Computed values

Al$_{4}$CO$_{4}$ (aluminium tetraoxycarbide) (Cmc2$_{1}$, orthorhombic), substitutional Re impurity at the Al site ($\mathrm{Re_{Al}}$) (site 3 of 3), 1 in 16 by r²SCAN+D3(BJ)-ATM → total spin magnetic moment of the cell 2 μB
Mg$_{2}$PbSiP$_{4}$ (I$\bar{4}$, tetragonal) by rMGGAC → average electron effective mass 0.39 mₑ